Calculated properties

We ran rev-vdW-DF2 on the surface reaction CH3C(C)C(CH)O_ads → CH3C(C)CO_ads + CH_ads over Ru(0001) and found that its C–C distance at the transition state (breaking bond) is 1.88 angstrom, its magnitude of the imaginary vibrational wavenumber at the saddle point, slab kept rigid is 340 1/cm, its Q_ads^TS (Bader, net) is -1.05 e and its ZPVE correction to the forward barrier height is -0.04 eV.